DFT results

| crystal | space group | system | experiment | method | result |
|---|---|---|---|---|---|
| DyRhGa<sub>5</sub> | P4/mmm | - | - | r²SCAN | density 8.16 g/cm³; energy above competing phases 11 meV/atom; states at Fermi level 0.25 per eV per atom |
| Cd<sub>2</sub>InAlSb<sub>2</sub>Te<sub>2</sub> | C2 | - | - | r2SCAN+rVV10 | density 5.40 g/cm³; energy above competing phases 47 meV/atom; cohesive energy 2.78 eV/atom |
| Rb2Li2Mg3H2F8 | I4/mmm | - | - | r2SCAN+rVV10 | density 3.45 g/cm³; cohesive energy 4.19 eV/atom |
| BaPo | P6<sub>3</sub>/mmc | - | BaPo (halite type, Fm-3m): density = 6.3 g/cm³ | r2SCAN+rVV10 | density 6.25 g/cm³; energy above competing phases 40 meV/atom; cohesive energy 4.16 eV/atom |
| GaN | R3m | - | GaN (P63mc): cohesive energy = 4.48 eV per atom (printed per chemical bond, four bonds per atom pair); GaN (hexagonal, P63mc): density = 6.1 g/cm³ (293 K) | r²SCAN | density 6.11 g/cm³; energy above competing phases -643 meV/atom; cohesive energy 4.47 eV/atom |
| Hf<sub>4</sub>Co<sub>4</sub>SnSb<sub>3</sub> | P-43m | - | - | r²SCAN | density 10.79 g/cm³; energy above competing phases 22 meV/atom; cohesive energy 5.20 eV/atom; states at Fermi level 0.92 per eV per atom |
| Pt<sub>2</sub>Al | Fm-3m | - | - | r²SCAN | density 14.32 g/cm³; energy above competing phases 36 meV/atom; states at Fermi level 0.32 per eV per atom |
| CdTeO<sub>3</sub> | Pbca | - | CdTeO3 (cubic): density = 5.99 g/cm³ | r²SCAN | density 6.34 g/cm³; energy above competing phases 54 meV/atom; cohesive energy 3.56 eV/atom |
| In<sub>3</sub>AlGeSiAs<sub>4</sub> | Pmn2<sub>1</sub> | - | - | r2SCAN+rVV10 | density 5.04 g/cm³; energy above competing phases 29 meV/atom; cohesive energy 3.59 eV/atom |
| Pd<sub>7</sub>AuGe | Imm2 | - | - | r²SCAN | density 12.35 g/cm³; energy above competing phases 57 meV/atom; cohesive energy 4.16 eV/atom; states at Fermi level 0.90 per eV per atom |
| NiPd3O6 | Pmc21 | - | - | r2SCAN+U | density 7.16 g/cm³; energy above competing phases 66 meV/atom; states at Fermi level 0.21 per eV per atom |
| ZrTeSe2 | P21/m | - | - | r2SCAN+rVV10 | density 6.08 g/cm³; energy above competing phases 46 meV/atom; cohesive energy 4.60 eV/atom |
| AcTa<sub>2</sub>O<sub>6</sub> | Cmcm | - | - | r2SCAN+rVV10 | density 8.96 g/cm³; cohesive energy 7.51 eV/atom; states at Fermi level 0.188 per eV per atom |
| ZrSiO | P4/nmm | - | - | PBEsol | density 5.76 g/cm³; energy above competing phases 252 meV/atom; states at Fermi level 0.21 per eV per atom |
| MgPdSn | F-43m | - | - | r²SCAN | density 6.63 g/cm³; energy above competing phases -3 meV/atom; cohesive energy 3.56 eV/atom; states at Fermi level 0.42 per eV per atom |
| LiBiSe<sub>2</sub> | R-3m | - | - | r2SCAN+rVV10 | density 6.51 g/cm³; energy above competing phases -21 meV/atom; cohesive energy 3.22 eV/atom |
| BaTiWO<sub>6</sub> | Pmc2<sub>1</sub> | - | - | r2SCAN+rVV10 | density 6.57 g/cm³; energy above competing phases 48 meV/atom; cohesive energy 6.62 eV/atom |
| CuCo<sub>2</sub>AuO<sub>4</sub> | R-3m | - | - | r2SCAN+U | density 8.82 g/cm³; energy above competing phases 44 meV/atom |
| Zr<sub>3</sub>S<sub>4</sub> | Amm2 | spin polarization neglected | - | r²SCAN | density 4.78 g/cm³; cohesive energy 5.94 eV/atom; states at Fermi level 0.352 per eV per atom |
| Cd<sub>3</sub>Se<sub>4</sub> | P-42<sub>1</sub>m | - | - | r2SCAN+D4 | density 5.80 g/cm³; energy above competing phases 71 meV/atom |
| Li<sub>4</sub>TaNb<sub>3</sub>O<sub>12</sub> | R3 | - | - | r²SCAN | density 5.34 g/cm³; energy above competing phases 1 meV/atom; cohesive energy 6.22 eV/atom |
| SrGa2Si2As2 | R-3m | - | - | r2SCAN+rVV10 | density 4.50 g/cm³; energy above competing phases 26 meV/atom; cohesive energy 3.93 eV/atom |
| ScZrN | P-6m2 | - | - | r²SCAN | density 5.22 g/cm³; energy above competing phases 86 meV/atom; cohesive energy 6.21 eV/atom; states at Fermi level 0.31 per eV per atom |
| Ta<sub>2</sub>VN<sub>5</sub> | Cmcm | - | - | r²SCAN | density 8.22 g/cm³; energy above competing phases 171 meV/atom; cohesive energy 6.58 eV/atom |
| Hf2RhIrBi2 | P-4m2 | - | - | r2SCAN+rVV10 | density 13.72 g/cm³; energy above competing phases 3 meV/atom; cohesive energy 6.03 eV/atom |
| Bi7Te | C2/m | - | - | r2SCAN+rVV10 | density 9.36 g/cm³; energy above competing phases 30 meV/atom; cohesive energy 2.55 eV/atom; states at Fermi level 0.141 per eV per atom |
| HfRuP | Pnma | - | - | r²SCAN | density 11.54 g/cm³; energy above competing phases -116 meV/atom; cohesive energy 6.54 eV/atom; states at Fermi level 0.59 per eV per atom |
| Y<sub>3</sub>InN<sub>2</sub> | P6<sub>3</sub>/mmc | - | - | rev-vdW-DF2 | density 6.03 g/cm³; energy above competing phases 28 meV/atom; states at Fermi level 0.34 per eV per atom |
| WSi2 | P63/mmc | - | WSi2 (tetragonal MoSi2 type, I4/mmm): density = 9.88 g/cm³ | HSE06+D3 | density 8.92 g/cm³; energy above competing phases 527 meV/atom |
| V<sub>3</sub>P<sub>5</sub> | Cm | - | - | r²SCAN | density 4.77 g/cm³; energy above competing phases 24 meV/atom; cohesive energy 4.57 eV/atom; states at Fermi level 0.16 per eV per atom |
| TiReC<sub>2</sub> | P6<sub>3</sub>/mmc | - | - | r²SCAN | density 10.78 g/cm³; energy above competing phases 203 meV/atom; cohesive energy 7.18 eV/atom; states at Fermi level 0.60 per eV per atom |
| In2O3 | P42cm | no spin | In2O3 (Ia-3): cohesive energy = 4.49 eV per atom; In2O3 (bixbyite, Ia-3): density = 7.12 g/cm³ (theoretical density from X-ray cell) | r²SCAN | density 7.01 g/cm³; cohesive energy 4.45 eV/atom |